Computed values

- the aqueous cleavage of the Si-O bond of Si(OH)3-OAs(OH)2 (a cluster model of arsenic-doped oxide) by acid hydrolysis with H3O⁺, 3 further explicit waters, etchant at 1 mol/L, associative path: PBE0-D3(BJ)/SMD//B3LYP-D4 (remark: this method missed its lab check; the change with temperature is unreliable; probably too high, as the hydronium must stay beside the bond) per-bond log10 TST rate (rate in s⁻¹) for 1 M etchant at T = 80 °C 0.0, per-bond log10 TST rate (rate in s⁻¹) for 1 M etchant at T = 160 °C 0.5